| Compound | Space group | System | experiment | Theory | Remark | Result |
|---|---|---|---|---|---|---|
| V2Sn | I4/mmm | (100) surface, 8.1 Å film | - | mBEEF | - | near-Fermi-level density of states (DOS, window half-width ≈ 0.2 eV) 0.865 states/eV per atom |
| monoclinic arsenic triselenide (As2Se3) | C2/m | Ga dopant on an As site (Ga_As) (3-fold site), substituted fraction x = 1/12 | undoped As2Se3 (amorphous): optical gap 1.76 eV (Tauc plot) | r²SCAN | - | calculated maximum gap around the Fermi energy 0.849 eV; calculated energy separation between the highest filled and lowest empty states 0.849 eV |
| CdSnZn2Te4 | I-4 | Ga substituting for Cd, 1 in 4 | - | r²SCAN+rVV10 | doubtful: it includes the strain energy of another functional's geometry | substitution energy E_sub 0.99 eV |
| orthorhombic Fr4RbBr5 | Immm | (010) facet, 7.3 Å slab | - | sX-LDA | - | calculated minimum direct energy gap 4.640 eV |
| Zr2Se3Te | Cc | sheet, 2 layers | - | r²SCAN+D3(BJ) | - | cleaving energy 0.32 J/m2 |
| monoclinic Ge10Si5C | Pm | neutral Ge vacancy (V_Ge) (site 6 of 10), calculated in a cell of 64 atoms | - | OFR2 | - | near-Fermi-level density of states (DOS, window half-width ≈ 0.4 eV) 0.131 states/eV per atom |
| hexagonal scandium polonide (ScPo) | P63/mmc | (11-20) facet, 6.0 Å slab | - | r²SCAN | - | mean nearest-neighbour distance 2.911 angstrom; extent of the slab's atomic coordinates along the surface normal 4.700 angstrom; minimum interatomic distance 2.837 angstrom |
| tetragonal VWSi4 | P4/mmm | - | - | vdW-DF3-opt1 | - | near-Fermi-level density of states (DOS, window half-width ≈ 0.2 eV) 0.310 states/eV per atom |